Crystal, Symmetry, Case, Functional, Remark, Result, experimental value
Mn2Ru3(001), Immm, d_slab = 13.3 Å, PBE, not the ground state, mean nearest-neighbor separation 2.568 Å; height difference between the highest and lowest nuclei in the film 11.69 Å; minimum interatomic distance 2.526 Å, -
Mg2PdZn(110), P4/mmm, d_slab = 4.5 Å, PBE, doubtful: it includes the strain energy of another functional's geometry, γ_surf 0.88 J/m^2, -
ordered Ge0.5Si0.5C, P3m1, "N substituting for C (next to 3 Si), site fraction 1/18", PBE+D3, -, calculated largest spacing between adjacent energy levels near the Fermi level 1.165 eV; calculated highest occupied to lowest unoccupied eigenvalue gap 0.000 eV, -
PdPtTe2(11-20), R3m, d_slab = 8.0 Å, LDA, doubtful: it includes the strain energy of another functional's geometry, γ_surf 0.99 J/m^2, -
TiSe(010), Pnma, d_slab = 6.8 Å, SevenNet-l3i5 (machine-learned potential), -, γ_surf 0.76 J/m^2, -
KZnAs, P63/mmc, "neutral As vacancy, 24-atom simulation cell", HSE06, doubtful, total spin magnetic moment of the cell 0.500 Bohr magnetons; largest single-site spin moment (m_max) 0.035 Bohr magnetons, -
CoNiB2(100), P21/m, d_slab = 11.1 Å, PBEsol, -, mean nearest-neighbor separation 1.918 Å; height difference between the highest and lowest nuclei in the film 9.745 Å; minimum interatomic distance 1.702 Å, -
MnAl2Te4, Fmm2, "Ag substituting for Mn, site fraction 1/4", PET-OMat-S (machine-learned potential), -, substitutional energy 0.19 eV, -
PtPdGe2(010), P21/m, d_slab = 7.3 Å, LDA, doubtful: it includes the strain energy of another functional's geometry, γ_surf 1.51 J/m^2, -
SnZnS2, R3m, "2D sheet, number of layers: 1", rev-vdW-DF2, doubtful, EA 4.50 eV, -
ordered Sn0.5Ge0.5O, P4/nmm, "neutral O interstitial, 32 atoms per supercell, pure elements as reference", LDA, -, E_form -2.62 eV, -
orthorhombic PdSe2(100), Pbca, d_slab = 15.8 Å, PBEsol, doubtful: it includes the strain energy of another functional's geometry, γ_surf 0.52 J/m^2, -
LaRu2Si2, I4/mmm, "neutral Si vacancy, 25 atoms per supercell, pure elements as reference", rSCAN, doubtful: it includes the strain energy of another functional's geometry, E_form 4.62 eV, -
ordered Si0.5Ge0.25Sn0.25(11-20), P3m1, "hydrogen-terminated film, 8.2 Å thick", HSEsol, -, calculated E_g^dir 2.496 eV, -
CdMgW2O8, P2, "neutral O interstitial, 24-atom simulation cell", PBE, -, max. displacement of host atoms 0.513 Å, -
ordered Hf0.5Ti0.5O2, I41/a, -, r2SCAN0, -, calculated band gap E_g 6.03 eV, "Hf0.5Ti0.5O2 (orthorhombic, Pbcn): optical gap 3.42 eV (nanostructure, nanocrystalline sputtered film, allowed indirect transition, optical transmission)"
layered LiNbO2, -, -, MACE-MPA-0+D3(BJ) (machine-learned potential), -, ΔH_f -2.48 eV/atom, -
half-Heusler MgCuSb, -, -, rev-vdW-DF2, -, density of electronic states g(E) within roughly 0.4 eV on either side of the Fermi level 0.145 states/eV per atom, -
C54 TiSi2, Fddd, "neutral N interstitial, under -3% of biaxial strain in the (010) plane, 36-atom cell", PBE, -, density of electronic states g(E) within roughly 0.4 eV on either side of the Fermi level 0.339 states/eV per atom, -
In4Te2SeS, P3m1, "neutral Te vacancy (site 1 of 2), 32-atom cell", PBE+D3(BJ), -, calculated largest spacing between adjacent energy levels near the Fermi level 0.289 eV; calculated highest occupied to lowest unoccupied eigenvalue gap 0.289 eV, -
3R-MoS2, -, "2D sheet, 3 layers thick", non-SCC DFTB+LJ (tight binding), -, electron effective mass m* 0.57 m₀, -
GeSb2S4, R3m, "neutral S vacancy (site 1 of 4), 28 atoms per supercell, pure elements as reference", rev-vdW-DF2, -, E_form 1.83 eV, -
CoHf, -, "(110) surface slab, thickness ≈ 9 Å, Al substituted for the outermost Hf", PBEsol, -, mean nearest-neighbor separation 2.516 Å; separation of the outermost nuclei along the surface normal 6.147 Å; minimum distance d_min from a substitution site to any atom in the rest of the slab 2.568 Å, -
ScInO3, R-3, "Ti substituting for Sc, Ti doping level: 25%", PBE, -, a-axis length 5.451 Å; c lattice constant 14.63 Å; average bond length at the dopant site (6 nearest neighbors) 2.047 Å; atomic volume change ΔΩ/Ω_0 -0.452 %, -
LiSb, P4/mmm, "Ga substituting for Li, site fraction 1/16", LDA, doubtful: it includes the strain energy of another functional's geometry, substitutional energy 1.48 eV, -
TiNbMo2(010), Imm2, d_slab = 8.8 Å, WC, doubtful: it includes the strain energy of another functional's geometry, γ_surf 2.62 J/m^2, -
Sn2Si3C4Ge, P3m1, "N substituting for C (next to 3 Si and 1 Sn), site fraction 1/16", PBE, -, density of electronic states g(E) within roughly 0.4 eV on either side of the Fermi level 0.128 states/eV per atom, -
Mg5Zn2O7, C2/m, "Cu substituting for Mg (site 1 of 3), Cu doping level: 10%", PBE, -, total spin magnetic moment of the cell 0.999 Bohr magnetons; largest single-site spin moment (m_max) 0.582 Bohr magnetons, -
CdHgSTe, R3m, "(11-20) surface, 8.7 Å film", MACE-MPA-0 (machine-learned potential), -, γ_surf 0.09 J/m^2, -
AlBSb2, R3m, "neutral Al vacancy, 28-atom cell", PBEsol, -, density of electronic states g(E) within roughly 0.4 eV on either side of the Fermi level 0.196 states/eV per atom, -
In2GaSbAs2, P3m1, "neutral Ga-on-In antisite defect (site 1 of 4), 48 atoms per supercell, pure elements as reference", PBE, -, E_form -0.06 eV, -
TiFeB2, Pmn21, "neutral B vacancy (9-fold site), 32 atoms per supercell, pure elements as reference", MACE-MPA-0 (machine-learned potential), not the ground state, E_form 2.12 eV, -